DFT results

* CuSi2P3 (space group Imm2, No. 44): r2SCAN longest Cu bond length in the first coordination shell 2.264 angstrom
* HfRhNiCu intermetallic (space group Pmmm, No. 47), (001) in-plane biaxial strain of -1.6%: r2SCAN longest Cu bond length in the first coordination shell 2.773 angstrom, perpendicular strain ε⊥ along the (001) normal 1.676 %
* copper bismuth tungsten oxide (CuBiW2O8) (space group P1, No. 1), (001) in-plane biaxial strain of -0.5%: PBEsol longest Cu bond length in the first coordination shell 1.818 angstrom, perpendicular strain ε⊥ along the (001) normal 0.615 %
* Nb3CuAu2Zn6 intermetallic (space group Cmmm, No. 65), uniaxially strained by -2.4% along [010]: r2SCAN longest Cu bond length in the first coordination shell 2.764 angstrom, strain averaged over the two transverse directions 1.028 %
* K4Cu4SeS3 (space group Imm2): HSE06 longest Cu bond length in the first coordination shell 2.430 angstrom
* Ag8CuNi intermetallic (space group Cmmm, No. 65), (001) in-plane biaxial strain of +1.5%: r2SCAN longest Cu bond length in the first coordination shell 2.849 angstrom, perpendicular strain ε⊥ along the (001) normal -2.091 %
* Cu3Ni3Sn2 intermetallic (space group Fmmm, No. 69): r2SCAN longest Cu bond length in the first coordination shell 2.687 angstrom
* Cu2NiSiO4 (space group P2/m, No. 10), uniaxially strained by +0.8% along [001]: HSE06 longest Cu bond length in the first coordination shell 1.870 angstrom, strain averaged over the two transverse directions -0.278 %